Calculated properties

| Compound | Symmetry | Case | Theory | Result |
|---|---|---|---|---|
| HfTl₂Br₂Cl₄ | C2/m | - | r²SCAN+rVV10 | electron effective mass m* 2.00 m_e |
| Ni₆Y₃Si₂ | Im-3m | - | r2SCAN | plasma energy 1.38 eV; RMS Fermi velocity 2.20 ×10⁵ m/s; electrical resistivity times electron MFP 60.7 ×10⁻¹⁶ Ω m² |
| Ru₂TaY | P4/mmm | 99Ru Mössbauer spectrum | r2SCAN | isomer shift at Ru nuclei with respect to a metallic Ru absorber -0.07 mm/s; Mössbauer quadrupole coupling of ruthenium 0.24 mm/s; main component V_zz of the EFG tensor at Ru 3.10 ×10²¹ V/m²; EFG asymmetry (Ru) 0.00 |
| NaSi2BO6 | C2/c | - | r2SCAN | electron effective mass m* 0.54 m_e |